Relaxed structures from a DFT study of interstitial Au in ScAl7N8 (Cm)

They can include metastable forms and reference structures, such as a clean host or a free molecule. Learned potentials proposed many of the starting structures, and made any amorphous part.

A periodic cell (Al28AuN32Sc4, atomic moments summing to 0.7 μB), relaxed in r2SCAN:
65
Lattice="-5.0116 6.3218 5.4805 5.0116 6.3218 -5.4805 -5.0257 6.3218 -5.484" pbc="T T T"
Al -0.035 11.021 -8.093
N -0.665 9.419 -7.392
Al -2.532 9.455 -7.344
Al -2.494 12.627 -7.325
N -0.6 12.631 -7.289
Al -2.534 15.783 -7.341
Sc -0.019 9.308 -5.465
N 2.073 9.392 -5.46
Al -4.992 9.48 -5.485
N -3.09 9.526 -5.52
N -2.962 12.625 -5.501
N -3.13 15.705 -5.539
N -2.912 6.287 -5.449
Sc -5.039 12.624 -5.437
Al -1.128 6.22 -4.855
N -5.641 10.911 -4.557
Al -2.436 11.06 -4.608
N -0.556 11.08 -4.59
Al -2.434 14.202 -4.614
N -5.642 14.333 -4.561
Al 2.73 7.926 -4.509
N -5.396 8.016 -4.425
Al -2.79 8.036 -4.432
N -5.39 17.235 -4.439
N -0.913 7.915 -4.282
N 1.927 4.732 -2.766
N 1.926 7.865 -2.774
Al -5.004 11 -2.818
N -3.038 11.033 -2.799
Al 0.059 11.018 -2.825
N -3.04 14.238 -2.8
Al -4.989 14.258 -2.829
Al -0.009 4.691 -2.651
Al 0.002 7.885 -2.684
Al -5.015 7.911 -2.617
N -3.149 7.909 -2.587
N -3.197 4.695 -2.54
N -5.686 12.645 -2.246
N -0.448 12.622 -2.101
Al -2.282 12.653 -2.029
N -0.625 6.298 -1.903
N -5.674 9.497 -1.909
Al -7.527 12.622 -1.939
Al -2.436 3.117 -1.802
N -0.528 3.08 -1.787
Al -2.529 6.299 -1.783
Al -2.441 9.494 -1.812
N -0.538 9.501 -1.836
Au -4.255 12.373 -0.557
Sc -0.093 12.635 -0.052
Al -4.982 6.309 0.011
N -3.04 6.302 0.046
Al -0.001 9.436 -0.033
N -2.909 9.518 0.012
Sc -5.027 9.662 0.028
N -2.245 12.661 -0.039
Al -2.482 4.682 0.92
N -5.564 7.851 0.891
Al -2.48 7.917 0.923
Al -2.312 11.029 0.954
Al -7.906 10.849 1.082
N -6.051 10.881 1.318
N -3.085 4.692 2.719
Al -4.953 7.908 2.656
N -3.088 7.908 2.72
